Relaxed structures from a DFT study of Ni on Si's site at the Si core of the 90° Shockley partial in SiC (F-43m)

They can include metastable forms and reference structures, such as a clean host or a free molecule. Learned potentials proposed many of the starting structures, and made any amorphous part.

The defect in the dipole's cell (C288NiSi287), relaxed in r2SCAN:
576
Lattice="15.0888 -15.1411 0.0158 16.9147 15.1411 -0.0209 0 0 12.3218" pbc="T T T"
C 8.443 -7.88 0.014
C 15.645 -5.364 0.006
C 20.928 -5.384 0.006
Si 22.7 -4.788 0.023
Si 6.606 -4.697 0.011
Si 17.433 -4.737 0.003
C 22.753 -2.902 0.024
C 27.848 -2.916 0.005
C 6.539 -2.808 0.01
C 12.191 -2.821 0.003
C 17.537 -2.847 0.002
Si 2.889 -2.188 0.003
Si 14.03 -2.197 0.005
C 2.655 -0.302 0.003
C 14.283 -0.313 0.004
C 16.274 2.211 -0.001
C 27.269 2.158 0.001
C 5.88 2.252 0.002
C 11.072 2.35 0.001
Si 18.077 2.843 -0.005
Si 12.824 2.901 0.005
C 18.152 4.734 0.001
C 23.548 4.683 0.027
C 12.867 4.766 0.009
Si 25.351 5.332 0.002
Si 9.344 5.39 -0.006
Si 14.63 5.38 0.004
Si 19.949 5.356 0.004
C 9.341 7.243 0
C 14.638 7.257 0.006
C 19.967 7.255 0.001
Si 11.105 7.853 0.021
Si 16.403 7.891 -0.001
Si 21.757 7.89 0.005
C 11.083 9.716 0.048
C 16.368 9.778 -0.006
C 21.735 9.793 -0.006
Si 12.829 10.356 0.004
Si 18.133 10.415 -0.01
Si 6.068 0.364 0.075
Si 23.543 2.756 0.063
Si 24.523 -2.324 0.169
Si 10.912 0.506 0.15
C 25.056 -0.5 0.604
Si 8.824 0.516 1.203
C 26.591 -0.493 1.312
C 13.056 -12.934 1.54
Si 14.819 -12.296 1.542
C 14.74 -10.406 1.543
C 20.032 -10.364 1.53
Si 11.132 -9.803 1.549
Si 16.509 -9.773 1.542
C 11.13 -7.885 1.545
C 16.493 -7.886 1.543
C 21.777 -7.879 1.54
Si 12.93 -7.253 1.547
Si 18.264 -7.256 1.541
C 12.966 -5.351 1.549
C 18.293 -5.373 1.543
C 7.553 -5.3 1.547
Si 20.067 -4.755 1.546
Si 9.37 -4.663 1.512
Si 14.772 -4.73 1.547
C 20.149 -2.871 1.541
C 9.416 -2.735 1.46
Si 11.339 -2.152 1.533
Si 16.694 -2.206 1.541
C 22.169 -0.382 1.489
C 16.93 -0.319 1.528
Si 18.757 0.31 1.5
Si 30.18 0.313 1.501
C 3.263 2.23 1.528
C 13.647 2.22 1.545
C 18.958 2.199 1.529
C 8.453 2.327 1.478
Si 26.27 2.728 1.549
Si 20.793 2.804 1.533
Si 4.982 2.909 1.518
Si 15.424 2.85 1.543
Si 10.203 2.952 1.534
C 15.495 4.737 1.544
C 20.845 4.71 1.542
C 26.244 4.667 1.536
C 10.222 4.799 1.543
Si 6.696 5.406 1.512
Si 11.991 5.384 1.548
Si 17.275 5.369 1.541
C 17.292 7.26 1.54
C 22.668 7.253 1.547
Si 13.75 7.875 1.547
Si 19.072 7.893 1.539
C 13.716 9.751 1.547
C 19.043 9.789 1.533
Si 15.466 10.398 1.534
Si 20.823 10.433 1.533
C 15.375 12.283 1.519
Si 17.115 12.933 1.516
C 16.898 14.823 1.501
Si 23.547 -7.292 1.552
Si 7.546 -7.231 1.558
C 23.543 -5.445 1.56
Si 25.293 -4.837 1.625
C 3.829 -2.812 1.551
C 14.876 -2.836 1.55
Si 21.924 -2.273 1.554
Si 26.966 -2.328 1.552
Si 5.614 -2.142 1.57
C 5.334 -0.259 1.638
C 11.755 -0.3 1.597
Si 3.488 0.344 1.558
Si 13.498 0.329 1.564
Si 22.654 5.329 1.566
C 11.991 7.246 1.558
C 25.264 -2.994 1.714
C 24.383 2.108 1.655
Si 23.919 0.232 1.868
C 9.1 -0.277 2.91
Si 8.602 -2.104 3.028
C 29.28 -0.335 3.002
Si 21.338 0.268 3.019
Si 27.403 0.265 2.958
Si 7.577 2.955 3.02
C 7.58 4.807 3.045
C 15.714 -12.926 3.082
Si 17.464 -12.286 3.085
C 12.051 -10.421 3.085
C 17.395 -10.402 3.083
Si 13.836 -9.782 3.084
Si 19.149 -9.759 3.079
C 8.443 -7.884 3.095
C 13.824 -7.886 3.085
C 19.132 -7.888 3.082
Si 15.609 -7.257 3.084
Si 20.895 -7.273 3.082
Si 10.237 -7.231 3.084
C 15.645 -5.366 3.086
C 20.904 -5.416 3.086
C 10.258 -5.303 3.074
Si 22.67 -4.845 3.093
Si 12.081 -4.704 3.09
Si 17.432 -4.739 3.084
Si 6.654 -4.638 3.092
C 22.676 -3.019 3.09
C 27.85 -2.902 3.099
C 12.164 -2.805 3.102
C 17.533 -2.85 3.083
C 6.651 -2.672 3.089
Si 2.867 -2.196 3.082
Si 14.022 -2.191 3.095
Si 19.324 -2.225 3.079
C 2.616 -0.307 3.071
C 14.291 -0.307 3.119
C 19.542 -0.336 3.058
Si 0.821 0.323 3.06
Si 10.867 0.347 3.104
Si 16.099 0.323 3.09
C 11.018 2.238 3.066
C 16.283 2.211 3.081
C 21.656 2.156 3.096
C 27.244 2.164 3.061
C 5.825 2.357 3.064
Si 18.085 2.841 3.075
Si 29.034 2.82 3.055
Si 12.791 2.855 3.081
C 12.847 4.736 3.086
C 18.158 4.735 3.079
C 23.545 4.682 3.127
Si 25.352 5.328 3.084
Si 9.343 5.403 3.077
Si 14.619 5.364 3.084
Si 19.956 5.359 3.082
C 14.63 7.245 3.085
C 9.34 7.255 3.084
C 19.977 7.265 3.078
Si 11.109 7.849 3.103
Si 16.397 7.883 3.08
Si 21.772 7.906 3.083
C 11.092 9.701 3.129
C 16.361 9.771 3.075
C 21.764 9.83 3.073
Si 12.828 10.359 3.093
Si 18.125 10.408 3.071
C 18.026 12.296 3.059
Si 14.467 12.918 3.051
Si 6.014 0.507 3.21
Si 23.532 2.757 3.184
Si 24.357 -2.347 3.267
C 23.843 -0.513 3.731
Si 8.104 0.516 4.252
C 22.303 -0.503 4.405
C 26.735 -0.38 4.544
C 8.44 2.325 4.549
C 13.038 -12.938 4.617
Si 14.809 -12.301 4.622
C 14.735 -10.409 4.625
C 20.029 -10.361 4.627
Si 11.15 -9.781 4.627
Si 16.505 -9.775 4.624
C 11.14 -7.872 4.623
C 16.489 -7.888 4.625
C 21.778 -7.878 4.622
Si 18.26 -7.259 4.625
Si 23.547 -7.282 4.639
Si 7.544 -7.232 4.635
Si 12.936 -7.248 4.625
C 12.971 -5.351 4.625
C 18.288 -5.379 4.626
C 23.545 -5.428 4.646
C 7.55 -5.301 4.631
Si 20.061 -4.769 4.625
Si 9.364 -4.663 4.625
Si 14.775 -4.73 4.627
C 20.135 -2.894 4.623
C 3.807 -2.83 4.617
C 14.882 -2.84 4.63
C 9.403 -2.734 4.625
Si 21.906 -2.33 4.612
Si 26.961 -2.272 4.63
Si 16.695 -2.206 4.625
Si 5.574 -2.14 4.617
C 5.155 -0.283 4.639
C 16.93 -0.32 4.627
Si 3.412 0.334 4.63
Si 18.736 0.314 4.606
Si 30.151 0.309 4.563
C 3.253 2.23 4.612
C 13.634 2.221 4.626
C 18.945 2.204 4.619
Si 15.42 2.846 4.62
Si 20.773 2.819 4.621
Si 26.34 2.807 4.635
Si 4.976 2.913 4.61
Si 10.194 2.903 4.601
C 15.492 4.734 4.623
C 20.838 4.72 4.627
C 26.28 4.712 4.62
C 10.217 4.768 4.611
Si 22.647 5.341 4.647
Si 6.697 5.404 4.595
Si 11.984 5.371 4.628
Si 17.274 5.365 4.62
C 11.988 7.236 4.639
C 17.289 7.256 4.619
C 22.664 7.259 4.628
Si 13.748 7.868 4.627
Si 19.07 7.887 4.618
C 13.717 9.742 4.627
C 19.037 9.781 4.611
Si 15.463 10.397 4.614
Si 20.815 10.425 4.61
C 15.369 12.286 4.598
Si 17.109 12.933 4.596
C 16.881 14.824 4.571
Si 25.302 -4.826 4.684
C 25.279 -2.974 4.739
Si 11.292 -2.153 4.657
C 11.57 -0.269 4.708
Si 13.428 0.34 4.656
C 24.557 2.142 4.74
Si 24.989 0.259 4.952
C 7.811 -0.281 5.949
Si 21.511 0.259 6.049
Si 8.315 -2.131 6.092
C 19.63 -0.34 6.105
C 29.362 -0.339 6.122
Si 27.569 0.263 6.079
Si 6.026 0.36 6.13
C 21.688 2.157 6.138
C 5.875 2.255 6.117
Si 7.585 2.938 6.095
C 7.578 4.792 6.126
Si 9.344 5.388 6.149
Si 18.128 10.411 6.15
C 18.029 12.298 6.14
Si 14.472 12.908 6.14
C 15.708 -12.927 6.163
Si 17.459 -12.287 6.164
C 12.055 -10.414 6.169
C 17.395 -10.399 6.164
Si 13.838 -9.779 6.168
Si 19.15 -9.755 6.165
C 8.443 -7.88 6.176
C 13.824 -7.883 6.167
C 19.14 -7.878 6.167
Si 15.609 -7.256 6.167
Si 20.908 -7.259 6.165
Si 10.24 -7.238 6.165
C 15.645 -5.365 6.168
C 20.928 -5.385 6.169
C 10.27 -5.323 6.155
Si 22.7 -4.788 6.185
Si 6.6 -4.691 6.168
Si 12.088 -4.713 6.167
Si 17.433 -4.737 6.167
C 22.753 -2.902 6.185
C 27.847 -2.916 6.166
C 6.526 -2.8 6.158
C 12.187 -2.82 6.171
C 17.537 -2.847 6.165
Si 2.871 -2.187 6.163
Si 14.027 -2.198 6.17
Si 19.336 -2.223 6.155
C 2.595 -0.305 6.17
C 14.274 -0.314 6.179
Si 0.805 0.321 6.151
Si 16.081 0.322 6.16
C 16.272 2.21 6.163
C 27.269 2.158 6.164
C 11.067 2.341 6.157
Si 18.075 2.842 6.158
Si 23.543 2.756 6.225
Si 29.045 2.83 6.151
Si 12.819 2.896 6.164
C 18.151 4.733 6.162
C 23.548 4.683 6.188
C 12.865 4.762 6.169
Si 25.352 5.332 6.163
Si 14.628 5.377 6.165
Si 19.949 5.355 6.165
C 9.341 7.242 6.159
C 14.636 7.255 6.167
C 19.966 7.254 6.161
Si 11.105 7.852 6.181
Si 16.4 7.888 6.16
Si 21.756 7.89 6.165
C 11.082 9.715 6.208
C 16.364 9.775 6.155
C 21.732 9.792 6.154
Si 12.829 10.356 6.166
Si 24.523 -2.324 6.331
Si 10.884 0.497 6.309
C 25.057 -0.5 6.766
Si 8.759 0.517 7.33
C 26.591 -0.494 7.474
C 9.398 -2.717 7.623
C 8.455 2.332 7.614
C 13.055 -12.935 7.704
Si 14.818 -12.297 7.706
C 14.74 -10.407 7.707
C 20.038 -10.393 7.695
Si 11.132 -9.803 7.711
Si 16.508 -9.774 7.706
C 11.13 -7.885 7.707
C 16.492 -7.887 7.706
C 21.777 -7.891 7.701
Si 12.93 -7.254 7.709
Si 18.264 -7.258 7.707
Si 23.546 -7.298 7.712
Si 7.545 -7.229 7.717
C 12.965 -5.352 7.711
C 18.293 -5.374 7.706
C 23.543 -5.449 7.721
C 7.549 -5.295 7.705
Si 20.067 -4.757 7.708
Si 9.363 -4.654 7.673
Si 14.772 -4.731 7.709
C 20.149 -2.872 7.702
C 3.824 -2.807 7.707
C 14.876 -2.838 7.713
Si 21.924 -2.274 7.715
Si 26.966 -2.329 7.714
Si 11.323 -2.152 7.699
Si 16.694 -2.207 7.704
Si 5.605 -2.116 7.703
C 22.17 -0.383 7.65
C 16.929 -0.32 7.691
C 5.271 -0.247 7.653
Si 3.485 0.345 7.696
Si 13.469 0.329 7.734
Si 18.756 0.31 7.661
Si 30.177 0.312 7.668
C 3.261 2.228 7.68
C 13.635 2.218 7.709
C 18.957 2.199 7.691
Si 26.27 2.727 7.71
Si 15.417 2.848 7.705
Si 20.793 2.804 7.694
Si 4.999 2.858 7.665
Si 10.197 2.952 7.682
C 15.492 4.736 7.705
C 20.845 4.71 7.703
C 26.244 4.667 7.698
C 10.22 4.798 7.7
Si 22.653 5.33 7.727
Si 6.698 5.389 7.671
Si 11.988 5.382 7.707
Si 17.273 5.368 7.702
C 11.989 7.244 7.718
C 17.29 7.26 7.701
C 22.667 7.254 7.708
Si 13.748 7.874 7.708
Si 19.071 7.893 7.699
C 13.715 9.75 7.709
C 19.042 9.79 7.693
Si 15.465 10.396 7.696
Si 20.822 10.437 7.69
C 15.373 12.282 7.682
Si 17.113 12.932 7.679
C 16.892 14.823 7.674
Si 25.292 -4.839 7.786
C 11.705 -0.295 7.777
C 24.383 2.107 7.816
C 25.264 -2.996 7.875
Si 23.919 0.232 8.029
C 8.944 -0.242 9.093
Si 27.404 0.265 9.122
C 15.722 -12.926 9.244
Si 17.474 -12.289 9.242
C 12.051 -10.422 9.247
C 17.398 -10.405 9.244
Si 13.836 -9.783 9.246
Si 19.157 -9.778 9.239
C 13.824 -7.887 9.246
C 19.136 -7.9 9.244
Si 15.609 -7.258 9.246
Si 20.897 -7.281 9.242
Si 10.236 -7.229 9.244
C 15.646 -5.368 9.247
C 20.904 -5.422 9.247
C 10.255 -5.299 9.233
Si 17.432 -4.739 9.245
Si 6.647 -4.638 9.246
C 17.534 -2.85 9.243
C 6.642 -2.668 9.239
Si 2.877 -2.187 9.241
Si 19.324 -2.226 9.24
Si 8.564 -2.101 9.192
C 2.642 -0.302 9.235
C 19.543 -0.337 9.218
C 29.28 -0.336 9.168
Si 0.837 0.323 9.225
Si 16.095 0.322 9.249
Si 21.338 0.268 9.18
C 10.996 2.245 9.229
C 16.279 2.211 9.241
C 27.245 2.164 9.223
C 5.861 2.28 9.208
Si 18.083 2.84 9.235
Si 29.035 2.819 9.218
Si 7.589 2.915 9.168
Si 12.779 2.855 9.243
C 12.842 4.735 9.248
C 18.157 4.735 9.239
C 7.578 4.781 9.207
Si 25.352 5.329 9.245
Si 9.341 5.392 9.237
Si 14.616 5.363 9.245
Si 19.955 5.359 9.242
C 9.336 7.246 9.245
C 14.629 7.245 9.246
C 19.977 7.266 9.239
Si 16.397 7.884 9.241
Si 21.77 7.907 9.243
C 16.363 9.772 9.236
C 21.762 9.832 9.232
Si 18.129 10.412 9.231
C 18.034 12.3 9.221
Si 14.468 12.917 9.214
C 8.442 -7.883 9.255
Si 22.67 -4.849 9.254
Si 12.08 -4.703 9.25
C 22.676 -3.022 9.251
C 27.85 -2.903 9.262
C 12.159 -2.805 9.263
Si 14.019 -2.193 9.256
C 14.281 -0.309 9.277
Ni 6.053 0.344 9.308
Si 10.799 0.366 9.274
C 21.656 2.156 9.257
Si 23.532 2.757 9.345
C 23.545 4.682 9.288
Si 11.106 7.845 9.264
C 11.091 9.698 9.291
Si 12.828 10.358 9.254
Si 24.357 -2.349 9.428
C 23.843 -0.514 9.892
Si 8.023 0.535 10.515
C 22.303 -0.503 10.565
C 26.734 -0.381 10.706
Si 30.159 0.31 10.726
C 8.43 2.318 10.735
C 16.897 14.825 10.736
C 13.042 -12.938 10.778
Si 14.815 -12.301 10.782
C 14.737 -10.41 10.786
C 20.043 -10.394 10.78
Si 11.15 -9.78 10.788
Si 16.507 -9.777 10.784
C 11.14 -7.872 10.783
C 16.49 -7.89 10.786
C 21.78 -7.888 10.783
Si 18.261 -7.262 10.782
Si 23.547 -7.287 10.8
Si 7.543 -7.231 10.795
Si 12.936 -7.248 10.785
C 12.971 -5.352 10.784
C 18.288 -5.381 10.785
C 23.545 -5.431 10.807
C 7.548 -5.299 10.789
Si 20.061 -4.77 10.785
Si 25.301 -4.827 10.845
Si 9.362 -4.66 10.785
Si 14.775 -4.731 10.786
C 20.135 -2.895 10.783
C 3.829 -2.81 10.78
C 14.883 -2.842 10.788
C 9.394 -2.727 10.783
Si 21.906 -2.331 10.773
Si 26.96 -2.273 10.791
Si 11.286 -2.153 10.816
Si 16.696 -2.207 10.784
Si 5.614 -2.142 10.791
C 16.932 -0.32 10.783
Si 13.42 0.341 10.81
Si 18.737 0.314 10.765
Si 3.478 0.35 10.768
C 3.269 2.229 10.771
C 13.629 2.222 10.785
C 18.945 2.204 10.778
Si 15.418 2.847 10.78
Si 20.773 2.819 10.781
Si 26.34 2.807 10.795
Si 5.01 2.858 10.77
Si 10.189 2.903 10.773
C 15.492 4.735 10.784
C 20.838 4.721 10.787
C 26.279 4.712 10.78
C 10.212 4.766 10.777
Si 22.646 5.342 10.808
Si 6.702 5.39 10.755
Si 11.982 5.37 10.791
Si 17.274 5.367 10.78
C 11.987 7.236 10.801
C 17.292 7.259 10.78
C 22.664 7.26 10.789
Si 13.748 7.868 10.788
Si 19.073 7.891 10.779
C 13.718 9.742 10.788
C 19.045 9.789 10.772
Si 15.465 10.398 10.774
Si 20.825 10.432 10.772
C 15.374 12.288 10.759
Si 17.117 12.934 10.757
C 25.278 -2.975 10.9
C 5.258 -0.27 10.897
C 11.544 -0.266 10.858
C 24.557 2.142 10.9
Si 24.988 0.259 11.113
C 7.832 -0.291 12.196
Si 21.51 0.259 12.209
Si 27.569 0.264 12.238
C 15.718 -12.927 12.322
Si 17.469 -12.289 12.323
C 12.055 -10.414 12.329
C 17.399 -10.401 12.323
Si 13.838 -9.779 12.327
Si 19.154 -9.757 12.315
C 13.824 -7.883 12.327
C 19.141 -7.879 12.32
Si 15.609 -7.256 12.326
Si 20.908 -7.259 12.322
Si 10.241 -7.239 12.324
C 10.271 -5.326 12.312
Si 12.089 -4.714 12.324
Si 19.335 -2.223 12.315
Si 8.329 -2.142 12.276
C 19.63 -0.339 12.264
C 29.363 -0.339 12.28
Si 0.831 0.323 12.308
Si 16.086 0.323 12.314
C 21.688 2.157 12.298
Si 29.046 2.83 12.31
Si 7.585 2.945 12.283
C 7.579 4.795 12.297
C 18.041 12.305 12.301
Si 14.474 12.909 12.3
